Simulation summary

CuFeO2 in Pca21 by r2SCAN+U, by a search for non-collinear orders => net magnetisation with non-collinear spins allowed 0.00 μB per formula unit
MnFeB in Ima2, (101) slab by r2SCAN => surface energy γ 2.41 J/m2
CrSeI in P3m1 by r2SCAN+rVV10 => bulk modulus B 32 GPa
Mo2Mn3Si in P63/mmc, (10-10) surface by r2SCAN+rVV10 => work function φ 4.57 eV